Simulation summary

gaseous Zr(OMe)4(NHMe2), name: (dimethylamine)tetramethoxozirconium by ωB97M-V//ωB97X-D3(BJ) (remark: not checked against measurements) => VIE 9.25 eV
gaseous TaCl4(hfac), name: tetrachloro(hexafluoroacetylacetonato)tantalum by ωB97M-V//ωB97X-D3(BJ) (remark: not checked against measurements) => VIE 10.45 eV, ionization energy (adiabatic) 9.83 eV, vertical electron affinity (VEA) 2.75 eV, electron affinity (adiabatic) 3.37 eV, anion vertical detachment energy 3.97 eV
gaseous TeMePh, name: methyl(phenyl)tellurium by CCSD(T)//ωB97X-D3(BJ) (remark: not checked against measurements) => VIE 7.52 eV, ionization energy (adiabatic) 7.50 eV
gaseous TeCl(NHtBu), name: (tert-butylamido)chlorotellurium by r²SCAN-D4//ωB97X-D3(BJ) (remark: not checked against measurements) => VIE 7.98 eV, vertical electron affinity (VEA) 0.20 eV, electron affinity (adiabatic) 1.59 eV, anion vertical detachment energy 2.71 eV
gaseous AsMe2(OiPr), name: isopropoxydimethylarsine by PBE0-D3(BJ)//ωB97X-D3(BJ) (remark: not checked against measurements) => VIE 8.56 eV, ionization energy (adiabatic) 7.84 eV
gaseous ZrPh(OMe)3, name: trimethoxo(phenyl)zirconium by r²SCAN-D4//ωB97X-D3(BJ) (remark: not checked against measurements) => VIE 8.19 eV, adiabatic ionisation energy to the rearranged cation 7.41 eV
gaseous Mg(NH2)(NHtBu), name: amido(tert-butylamido)magnesium by B2GP-PLYP-D3(BJ)//ωB97X-D3(BJ) (remark: not checked against measurements) => VIE 7.76 eV, ionization energy (adiabatic) 7.50 eV, electron affinity (adiabatic) 0.23 eV, anion vertical detachment energy 0.81 eV
gaseous Pt(MeCp)HMe2, name: hydridodimethyl(methylcyclopentadienyl)platinum by PBE0-D3(BJ)//ωB97X-D3(BJ) (remark: not checked against measurements) => VIE 7.92 eV, adiabatic ionisation energy to the rearranged cation 6.99 eV, adiabatic EA with rearrangement of the anion 0.19 eV, anion VDE (rearranged anion structure) 2.02 eV
gaseous GaMe3(thf), name: trimethyl(tetrahydrofuran)gallium by PBE0-D3(BJ)//ωB97X-D3(BJ) (remark: not checked against measurements) => VIE 8.49 eV, ionization energy (adiabatic) 7.46 eV
gaseous InCl2(iPr-amd), name: dichloro(N,N'-diisopropylacetamidinato)indium by ωB97M-V//ωB97X-D3(BJ) (remark: not checked against measurements) => VIE 8.25 eV, ionization energy (adiabatic) 7.88 eV, electron affinity (adiabatic) 1.05 eV, anion vertical detachment energy 2.40 eV
gaseous TeMe(NiPr2), name: (diisopropylamido)(methyl)tellurium by r²SCAN-D4//ωB97X-D3(BJ) (remark: not checked against measurements) => VIE 7.33 eV, adiabatic EA with the anion optimized to a complex of weakly interacting fragments 0.59 eV, VDE of the anion (dissociated into weakly bound fragments) 1.94 eV
gaseous ZrH(vinyl)3, name: hydridotrivinylzirconium by ωB97M-V//ωB97X-D3(BJ) (remark: not checked against measurements) => VIE 9.17 eV, adiabatic ionisation energy to the rearranged cation 5.88 eV, adiabatic EA with rearrangement of the anion 0.42 eV, anion VDE (rearranged anion structure) 0.80 eV